amorphous InGaZnO4 (cooled at 270 K/ps), O atom (bonded to 1 In, 1 Ga and 2 Zn; 3.22 Å from the defect) at interstitial H (charge +1; as a hydroxyl; nearest metals Zn at 2.4 Å, Zn at 2.5 Å, Zn at 2.6 Å, Ga at 2.6 Å and In at 2.6 Å) by LAK on r2SCAN geometries (remark: such values missed their lab check; a learned potential made the glass) → nuclear quadrupole coupling constant C_Q of ¹⁷O 2.64 MHz